First-principles data

Compound & Symmetry & System & Functional & Remark & Result \\
\hline
Hf₂ZrTiAsS₇ & #1 & widely separated impurity pair & HSE06+D3(BJ) & doubtful: it includes the strain energy of another functional's geometry & pair interaction energy E_int (negative values indicate attraction) -0.400 eV \\
Bi₂AlGaO₆ & #27 & - & r2SCAN & - & average bond length from Al to its 4 closest atoms 1.783 Å \\
(100) RhPt₂B surface & #59 & film thickness 4.2 Å & PBEsol & - & surface energy σ 2.5 J m-2 \\
ZrS₂I₂ & - & Se-for-I substitution (Se_I) in a sheet, 1/12 substitution & PBEsol & - & substitutional energy 1.5 eV \\